- 3C-SiC, Pt_Si defect, q = +2, defect density 1×10²⁰ cm⁻³, without phonon-carrier scattering: HSE06 (partly with r2SCAN force constants) + T-matrix and Boltzmann transport (remark: the same calculation in r2SCAN missed its lab check on dopants that give free carriers; the defect's scattering is probably a little low; from a small supercell, whose images affect the defect strongly) lattice thermal conductivity at room temperature with defect scattering from force-constant changes only 359 W m⁻¹ K⁻¹
- wurtzite ZnO [P63mc], P on O's site, charge -1, no free-carrier scattering, 1e20 defects/cm³, averaged over directions: r2SCAN + T-matrix and Boltzmann transport (remark: this method missed its lab check on dopants that give free carriers; the defect's scattering is probably a little low; the change in the bonds probably reaches beyond the atoms calculated) lattice thermal conductivity at room temperature with defect scattering from force-constant changes only 35.2 W m⁻¹ K⁻¹
- cubic BN, P_B defect, charge state +1, 1 unpaired electron, free-carrier scattering neglected, defect concentration 1 × 10²⁰ cm⁻³: r2SCAN + T-matrix and Boltzmann transport (remark: this method missed its lab check on dopants that give free carriers; the defect's scattering is probably a little low; leaves out scattering by the defect's spin or reorientation) phonon thermal conductivity k_ph at room temperature for a Casimir length of 20 nm 55.9 W m⁻¹ K⁻¹, phonon thermal conductivity k_ph at room temperature for a Casimir length of 100 nm 138 W m⁻¹ K⁻¹, phonon thermal conductivity k_ph at room temperature for a Casimir length of 1000 nm 273 W m⁻¹ K⁻¹
- alpha-Al₂O₃, Ce_Al defect, charge state +1, free-carrier scattering neglected, directionally averaged: PBEsol (partly with r2SCAN force constants) + T-matrix and Boltzmann transport (remark: the same calculation in r2SCAN missed its lab check on dopants that give free carriers; the defect's scattering is probably a little low; may not be converged in the phonon mesh) 300 K lattice thermal conductivity at a defect density of 1E17 cm-3 36.4 W m⁻¹ K⁻¹, 300 K lattice thermal conductivity at a defect density of 1E18 cm-3 36.0 W m⁻¹ K⁻¹, κ_lat(300 K) at a defect concentration of 1×10¹⁹ cm⁻³ 33.6 W m⁻¹ K⁻¹, lattice thermal conductivity (LTC) with 1 × 10^20 defects/cm^3 at room temperature 24.1 W m⁻¹ K⁻¹, κ_L at room temperature with 1 × 10²¹ defects/cm³ 10.1 W m⁻¹ K⁻¹
- β-Si₃N₄, Y_Si defect, charge state -1, free-carrier scattering neglected, defect concentration 1 × 10²⁰ cm⁻³, directionally averaged: PBEsol (partly with r2SCAN force constants) + T-matrix and Boltzmann transport (remark: the same calculation in r2SCAN missed its lab check on dopants that give free carriers; the defect's scattering is probably a little low; this method makes the pure crystal's conductivity far too high) phonon thermal conductivity k_ph at room temperature for a Casimir length of 20 nm 14.7 W m⁻¹ K⁻¹, phonon thermal conductivity k_ph at room temperature for a Casimir length of 100 nm 23.8 W m⁻¹ K⁻¹, phonon thermal conductivity k_ph at room temperature for a Casimir length of 1000 nm 32.8 W m⁻¹ K⁻¹
- alpha-Ga2O3 [R-3c], Sb on Ga's site, neutral, 1e20 defects/cm³, averaged over directions: PBEsol (partly with r2SCAN force constants) + T-matrix and Boltzmann transport (remark: the same calculation in r2SCAN missed its lab check) phonon thermal conductivity k_ph at room temperature for a Casimir length of 20 nm 5.18 W m⁻¹ K⁻¹, phonon thermal conductivity k_ph at room temperature for a Casimir length of 100 nm 7.62 W m⁻¹ K⁻¹, phonon thermal conductivity k_ph at room temperature for a Casimir length of 1000 nm 10.9 W m⁻¹ K⁻¹
- AlN, Fe_Al defect, defects with charge +1 and 4 unpaired electrons, no phonon scattering by free carriers, mean over crystal directions: r2SCAN + T-matrix and Boltzmann transport (remark: this method missed its lab check on dopants that give free carriers; the defect's scattering is probably a little low; leaves out scattering by the defect's spin or reorientation; sensitive to a small gap between the defect's levels) 300 K lattice thermal conductivity at a defect density of 1E17 cm-3 344 W m⁻¹ K⁻¹, 300 K lattice thermal conductivity at a defect density of 1E18 cm-3 336 W m⁻¹ K⁻¹, κ_lat(300 K) at a defect concentration of 1×10¹⁹ cm⁻³ 286 W m⁻¹ K⁻¹, lattice thermal conductivity (LTC) with 1 × 10^20 defects/cm^3 at room temperature 152 W m⁻¹ K⁻¹, κ_L at room temperature with 1 × 10²¹ defects/cm³ 51.7 W m⁻¹ K⁻¹
- c-BAs, Zr_B defect, charge state +1, off-center Zr, free-carrier scattering neglected: HSE06 (partly with r2SCAN force constants) + T-matrix and Boltzmann transport (remark: the same calculation in r2SCAN missed its lab check on dopants that give free carriers; from a small supercell, whose images affect the defect strongly) 300 K lattice thermal conductivity at a defect density of 1E17 cm-3 1560 W m⁻¹ K⁻¹, 300 K lattice thermal conductivity at a defect density of 1E18 cm-3 1150 W m⁻¹ K⁻¹, κ_lat(300 K) at a defect concentration of 1×10¹⁹ cm⁻³ 393 W m⁻¹ K⁻¹, lattice thermal conductivity (LTC) with 1 × 10^20 defects/cm^3 at room temperature 104 W m⁻¹ K⁻¹
- bixbyite In2O3 [Ia-3], N on O's site, charge +3, 2 unpaired electrons, N relaxed off the site, no free-carrier scattering, 1e20 defects/cm³: HSE06 (partly with r2SCAN force constants) + T-matrix and Boltzmann transport (remark: the same calculation in r2SCAN missed its lab check on dopants that give free carriers; the defect's scattering is probably a little low; leaves out scattering by the defect's spin or reorientation; rough, as an atom is too loosely held to be harmonic) phonon thermal conductivity k_ph at room temperature for a Casimir length of 20 nm 3.09 W m⁻¹ K⁻¹, phonon thermal conductivity k_ph at room temperature for a Casimir length of 100 nm 4.39 W m⁻¹ K⁻¹, phonon thermal conductivity k_ph at room temperature for a Casimir length of 1000 nm 6.45 W m⁻¹ K⁻¹
- Si, Li_Si defect, defect density 1e20 cm-3, -1 charge state, 2 unpaired spins, electron-phonon scattering not included: HSE06 (partly with r2SCAN force constants) + T-matrix and Boltzmann transport (remark: the same calculation in r2SCAN missed its lab check on dopants that give free carriers; leaves out scattering by the defect's spin or reorientation; rough, as its electronic state depends on the k-points; rough, as an atom is too loosely held to be harmonic) phonon thermal conductivity k_ph at room temperature for a Casimir length of 20 nm 12.4 W m⁻¹ K⁻¹, phonon thermal conductivity k_ph at room temperature for a Casimir length of 100 nm 21.1 W m⁻¹ K⁻¹, phonon thermal conductivity k_ph at room temperature for a Casimir length of 1000 nm 28.4 W m⁻¹ K⁻¹
- MgO, Liᵢ defect, charge state +1, free-carrier scattering neglected: PBEsol (partly with r2SCAN force constants) + T-matrix and Boltzmann transport (remark: the same calculation in r2SCAN missed its lab check on dopants that give free carriers; the defect's scattering is probably a little low) 300 K lattice thermal conductivity at a defect density of 1E17 cm-3 54.2 W m⁻¹ K⁻¹, 300 K lattice thermal conductivity at a defect density of 1E18 cm-3 54.0 W m⁻¹ K⁻¹, κ_lat(300 K) at a defect concentration of 1×10¹⁹ cm⁻³ 52.4 W m⁻¹ K⁻¹, lattice thermal conductivity (LTC) with 1 × 10^20 defects/cm^3 at room temperature 42.0 W m⁻¹ K⁻¹, κ_L at room temperature with 1 × 10²¹ defects/cm³ 22.0 W m⁻¹ K⁻¹
- GaN, Sr_Ga defect, charge state -1, free-carrier scattering neglected, defect concentration 1 × 10²⁰ cm⁻³, directionally averaged: HSE06 (partly with r2SCAN force constants) + T-matrix and Boltzmann transport (remark: the same calculation in r2SCAN missed its lab check on dopants that give free carriers; the defect's scattering is probably a little low; from a small supercell, whose images affect the defect strongly) lattice thermal conductivity at room temperature with defect scattering from force-constant changes only 106 W m⁻¹ K⁻¹